DFT results

According to r²SCAN+rVV10 and r²SCAN, SrAg2SnSe4 (space group I222) has an elastic tensor component C44 of 13.5 GPa, an elastic tensor component C55 of 15.1 GPa and an elastic tensor component C66 of 15.7 GPa.

At the r²SCAN and HSE06 level, Gd3ZnAlS7 (space group P63) shows an elastic tensor component C11 of 107 GPa, an elastic tensor component C12 of 27.4 GPa, an elastic tensor component C13 of 42.0 GPa, an elastic tensor component C33 of 80.7 GPa and an elastic tensor component C44 of 33.2 GPa.

At the r²SCAN+rVV10 and r²SCAN level, MgSnAsP (space group Cc) shows an elastic tensor component C11 of 99.0 GPa, an elastic tensor component C12 of 30.9 GPa, an elastic tensor component C13 of 49.3 GPa, an elastic tensor component C22 of 98.9 GPa, an elastic tensor component C23 of 49.4 GPa and an elastic tensor component C33 of 79.7 GPa.

According to r2SCAN, K5Pr4Si4O16F (space group I-4) has an elastic tensor component C11 of 171 GPa, an elastic tensor component C12 of 63.7 GPa, an elastic tensor component C13 of 60.8 GPa, an elastic tensor component C33 of 172 GPa, an elastic tensor component C44 of 43.0 GPa and an elastic tensor component C66 of 36.0 GPa.

According to r²SCAN+rVV10 and r²SCAN, K2SmP2S7 (space group C2) has an elastic tensor component C46 of 0.7 GPa.

At the r2SCAN level, Cu2CdSiSeS3 (space group Cm) shows an elastic tensor component C11 of 134 GPa, an elastic tensor component C12 of 45.7 GPa, an elastic tensor component C13 of 62.6 GPa, an elastic tensor component C22 of 127 GPa, an elastic tensor component C23 of 65.5 GPa and an elastic tensor component C33 of 95.1 GPa.

According to r²SCAN+rVV10 and r²SCAN, hexagonal ZnIn2S4 (space group P63mc) has an elastic tensor component C11 of 110 GPa, an elastic tensor component C12 of 48.3 GPa, an elastic tensor component C13 of 28.5 GPa, an elastic tensor component C33 of 63.9 GPa and an elastic tensor component C44 of 12.4 GPa.

At the r2SCAN level, CuIn5S8 (space group F-43m) shows an elastic tensor component C11 of 98.0 GPa, an elastic tensor component C12 of 66.1 GPa and an elastic tensor component C44 of 42.6 GPa.